LDA predicts that a (100)-oriented surface of U₂Ni₂Sn (space group P4/mbm) (thickness t = 13.3 Å) has a work function φ of 3.7 eV.
LDA predicts that a (100)-oriented surface of YRuSn₃ (space group I4mm) (thickness t = 7.0 Å) (remark: doubtful: the cell's symmetry or starting geometry may have kept it from a lower structure) has a work function φ of 4.4 eV.
vdW-DF3-opt1 predicts that the (100) surface of V2Mo5 (space group C2/m) (9.6 Å film) has a work function φ of 4.4 eV.
HSE predicts that a (110)-oriented surface of HfVAu₄ (space group P4/mmm) (thickness t = 4.9 Å) (remark: doubtful) has a work function φ of 4.5 eV.
r²SCAN predicts that a (010)-oriented surface of LaNi₂Al₅ (space group Immm) (thickness t = 14.0 Å) has a work function φ of 4.0 eV.
HSE predicts that a slab model of the (100) surface of FePt₈ (roughly 8 Å in thickness, corresponding to a {110} face of the cubic parent) (remark: doubtful) has a work function φ of 5.0 eV.
GGA-PBEsol predicts that a (110)-oriented surface of MnFe₂Ge (space group F-43m) (thickness t = 6.0 Å) has a work function φ of 4.7 eV.
r²SCAN predicts that a (001)-oriented surface of Ti₄NiAl₇ (space group Immm) (thickness t = 6.0 Å) has a work function φ of 4.4 eV.
r²SCAN predicts that a (110)-oriented surface of Zr₃Au (space group P4/mmm) (thickness t = 11.3 Å) has a work function φ of 3.8 eV.
HISS gives the (100) surface of Ta5Pt (space group C2/m) (19.3 Å film) a work function φ of 4.2 eV.
GGA-PBEsol predicts that a (010)-oriented surface of Ta₃W₂Mo₂ (space group P-1) (thickness t = 17.9 Å) (remark: doubtful: a label or description may not fit the structure that was computed) has a work function φ of 4.4 eV.
HISS predicts that the (11-20) surface of CoPt2Ni2Si4 (space group P3m1) (3.9 Å film) has a work function φ of 4.7 eV.
SOGGA predicts that a (001)-oriented surface of Y₄RhNi (space group C2/c) (thickness t = 5.0 Å) has a work function φ of 2.9 eV.
LDA gives a (110)-oriented surface of YSc₂Al (space group P4mm) (thickness t = 7.0 Å) a work function φ of 2.8 eV.
r²SCAN predicts that a (100)-oriented surface of Ca₂Au₂Al (space group C2/c) (thickness t = 4.9 Å) has a work function φ of 2.8 eV.
r²SCAN predicts that a (10-10)-oriented surface of RhPd₂In₆ (space group P-3m1) (thickness t = 7.8 Å) has a work function φ of 4.2 eV.
GGA-PBEsol gives a (11-20)-oriented surface of Co₃Ag₂Cu₂ (space group R3m) (thickness t = 3.9 Å) a work function φ of 4.5 eV.
GGA-PBEsol predicts that the (110) surface of Mn4CoAl5 (space group P4/mmm) (3.9 Å film) has a work function φ of 4.5 eV.
LDA gives a (100)-oriented surface of ZrTa₂C (space group Cmmm) (thickness t = 7.2 Å) a work function φ of 4.1 eV.
HSE gives a (100)-oriented surface of HfNi₇As₂ (space group I4/mmm) (thickness t = 3.7 Å) a work function φ of 4.3 eV.
r²SCAN predicts that a (111)-oriented surface of Pd₆Zn₂B (space group Fm-3m) (thickness t = 9.1 Å) has a work function φ of 4.7 eV.
vdW-DF gives the (001) surface of Zr2N (space group I41/amd) (11.9 Å film) a work function φ of 2.9 eV.
HSE03 predicts that a (101)-oriented surface of Pt₄GaSn (space group P4/mmm) (thickness t = 13.7 Å) has a work function φ of 4.5 eV.
HISS gives the (10-11) surface of TaCo6Si6 (space group P6/mmm) (3.6 Å film) a work function φ of 5.0 eV.
GGA-PBEsol predicts that a (11-20)-oriented surface of Rh₃NiAl₆ (space group P3m1) (thickness t = 8.2 Å) has a work function φ of 4.7 eV.
HSE gives the (10-11) surface of hcp Ru (space group P63/mmc) (6.1 Å film) a work function φ of 4.9 eV. In experiments on Ru (hcp, P63/mmc), the work function is 4.71 eV (298 K).
BEEF-vdW gives a (110) film of ThAu2In (about 12 Å thick, with Hg for the outermost Au) a work function φ of 4.2 eV.
HSE03+SOC predicts that a sheet of TiSnSe2Te2 (space group P2/m) (2 layers) (remark: doubtful) has a work function φ of 5.4 eV.
HISS predicts that a (010)-oriented surface of Ni₃Cu (space group C2/m) (thickness t = 7.4 Å) (remark: doubtful) has a work function φ of 4.2 eV.
LDA predicts that a 2D sheet of Ta₂AgF₁₂ (space group P-1) (N = 2 layers) has a work function φ of 8.7 eV.
r²SCAN gives the (10-10) surface of Mg5Bi (space group R32) (6.4 Å film) a work function φ of 3.4 eV.
MS-PBEl predicts that a (10-10)-oriented surface of RhPdO₂ (space group R-3m) (thickness t = 5.2 Å) has a work function φ of 4.9 eV.